Crystal & Space group & Theory & C$_{44}$ [GPa] & Maximum atom-resolved spin moment [Bohr magnetons] & Poisson's ratio ν$_{H}$ in the Hill approximation & Aggregate compressional wave velocity V$_{P}$ [km/s] & Transverse acoustic velocity v$_{T}$ in polycrystalline form [km/s] & Debye characteristic temperature from elastic data [K] \\
\hline
rhombohedral KGdTe$_{2}$ & R$\bar{3}$m & r²SCAN & 19.84 & 7.030 & 0.239 & 3.238 & 1.896 & 189.0 \\